- Na2SICl3Br2 (space group Fmm2, orthorhombic): r2SCAN calculated min. direct gap 1.637 eV